At the r2SCAN meta-GGA level, an O atom (bonded to 2 In and 1 Zn; 3.48 Å from the defect) at interstitial H (charge +1; as a hydroxyl; nearest metals Zn at 2.6 Å, Zn at 2.6 Å and In at 3.1 Å) in low-density amorphous InGaZnO4 (4.75 g/cm³) (remark: such values missed their lab check; a learned potential made the glass) shows a quadrupole coupling C_Q of ¹⁷O of 4.90 MHz and a field-gradient asymmetry η of 0.30.